I3 In1 Tl2 (Immm, #71); r2SCAN+rVV10; effective mass of holes in the b direction: 0.29 m_0; hole effective mass along the c axis: 0.47 m_0; effective mass of holes in the a direction: 0.47 m_0
Cu1 F4 Na2 (P2_1/c, #14); DFT-r2SCAN; effective hole mass along a direction 3° from the a axis: 4.5 m_0; effective mass of holes in the b direction: 32 m_0
C4H6ClN3O5 (Pca2_1, #29); r2SCAN+rVV10; hole effective mass along the c axis: 5.8 m_0
SnI2 (P63mc); r2SCAN+rVV10; in-plane (ab) hole effective mass: 1.4 m_0; hole effective mass along the c axis: 0.55 m_0
C6H15BrN3NaO3 (P31c); r2SCAN+rVV10; in-plane (ab) hole effective mass: 14 m_0; hole effective mass along the c axis: 26 m_0
As1 Co1 Ge1 O6 (C2/c, #15); r2SCAN+U; mh at 7° to [001]: 1.5 m_0; effective mass of holes in the b direction: 5.6 m_0; hole effective mass at 7° from the a* axis: 7.1 m_0
Br8 Mn2 Rb1 Tl1 (P-3, #147); r2SCAN+U+rVV10; in-plane (ab) hole effective mass: 12 m_0; hole effective mass along the c axis: 26 m_0
tetragonal SrZrO3 (I4/mcm); DFT-r2SCAN; in-plane (ab) hole effective mass: 3.5 m_0; hole effective mass along the c axis: 1.7 m_0